DFT results

beta-Si3N4 in P63/m, O on N's site, in its lowest form at each charge by HSE (remark: not checked against measurements) -> formation energy relative to the unstrained crystal at -1.5% hydrostatic volume strain, charge +1, Fermi energy at the valence band edge -28 meV, formation energy relative to the unstrained crystal at +1.5% hydrostatic volume strain, charge +1, Fermi energy at the valence band edge 26 meV, change in defect formation energy at -2% biaxial strain in the (001) plane for charge state +1, with the Fermi level at the VBM -76 meV, change in defect formation energy at +2% biaxial strain in the (001) plane for charge state +1, with the Fermi level at the VBM 45 meV, E_form(ε = -1%) − E_form(ε = 0), uniaxial σ ∥ [100], q = +1, E_F = E_V, lowest-energy orientation -8 meV, E_form(ε = +1%) − E_form(ε = 0), uniaxial σ ∥ [100], q = +1, E_F = E_V, lowest-energy orientation 9 meV
H-covered Si(110) surface, apart from the reacting sites, reaction GeH4(g) → GeH3* + H* (dissociative adsorption) at two top atoms that surface each other across a trough (bare Si and bare Si), 1.25 nm² cell by RPBE//r2SCAN+rVV10 (remark: not checked against measurements) -> energy of adsorption before reaction, with negative values for bound states 0.25 eV, reaction energy from separated reactants to product -1.97 eV
bare Mo(110) surface, N atom (bonded to 2 C and Zr, and to Mo of the surface; one of 3 alike) of intact adsorbed Zr(NMe2)4, coverage 0.89 per nm² by PBEsol ΔSCF on r2SCAN+rVV10 geometries (remark: its lab check passed, but had no case like this) -> E_B(N 1s) (E_F = 0, calibrated to one experimental line) 398.78 eV
hydroxyl-covered monoclinic ZrO2(-111) with 4.5 bridged OH groups per nm², band of the antisymmetric Si-C stretch of CH3 bonded to Si (mixed with the rock of CH3 bonded to Si; one mode per cell) at the reacting site after the step O-H* + SiMe3(NMe2) → O-SiMe3* + HNMe2, 1.3 nm² cell by r2SCAN+rVV10 (remark: such values missed their lab check in r2SCAN+rVV10; the product may have lower forms) -> band position (harmonic approximation) 683 1/cm, harmonic frequency with H replaced by D 563 1/cm
the aqueous half-reaction [Cu(NH2OH)2(H2O)4]²⁺ + e⁻ ⇌ [Cu(NH2OH)2(H2O)]⁺ + 3 H2O, ligand, in any protonation state: hydroxylamine by ωB97M-V/SMD//B3LYP-D4 with no outer waters and a literature proton hydration energy (remark: this method missed its lab check; the method's mean absolute error on like measurements is 0.49 V) -> standard reduction potential E° versus the standard hydrogen electrode 0.77 V
amorphous HfO2 film surface with an areal OH density of 6.7/nm², reaction [C4H9O3P]H* + Hf(MeCp)2Me(OMe) → [C4H9O3P]Hf(MeCp)2(OMe)* + CH4 (Hf(MeCp)2Me(OMe) = methoxo(methyl)bis(methylcyclopentadienyl)hafnium) at a full inhibitor layer of butylphosphonic acid (bound by BuPO3H2 + OH* → PC4H10O3* + H2O; 3.3 per nm²), less one molecule per cell,, 1.19 nm² cell, gas at 10 Pa by transition-state theory on r2SCAN+rVV10 (remark: not checked against measurements; an unconfirmed saddle; one patch of a glass that a learned potential made; with estimated vibrations) -> Arrhenius activation energy E_a with the adsorbed state as initial state, T = 250 °C 1.12 eV, lg(A/s⁻¹) for the forward reaction of the adsorbed reactant, T = 250 °C 13.4, log10 of the surface reaction rate constant relative to the adsorbed state, k in s⁻¹, T = 250 °C 2.6, decadic logarithm of the reverse reaction rate constant, k in s⁻¹, at 250 °C -5.4, lg of the reactive collision probability at the surface at 250 °C -5.1
substitution of Si by S at the coincidence interface formed by the Si-terminated (111) surface of CoSi2 and the (0001) surface of Ru, substituting on the most compressed Si site, one solute atom per 0.86 nm², matched at 7:13 surface cells, rotated by 5.2°, Ru strained by 2% and 2% by r²SCAN (remark: not checked against measurements; an idealized interface, with no sites tried inside the Ru) -> E_seg relative to a substitutional site in bulk CoSi2 (negative if bound) 0.00 eV
TS for gas-phase activation of SiH4 by RhCl3 via oxidative addition to form RhH(SiH3)Cl3, singlet path, step 2 of 2 by ωB97X-D3(BJ) -> interatomic distance R(Si-H) for the bond cleaved during the reaction 1.72 Å, Si-H MBO (bond broken on reaction) 0.44, Rh–Si distance (bond formed in the reaction) 2.25 Å, Mayer bond order for the rhodium–silicon bond established in the course of the reaction 0.76, Rh–H distance (bond formed in the reaction) 1.63 Å, Mayer bond order for the rhodium–hydrogen bond established in the course of the reaction 0.47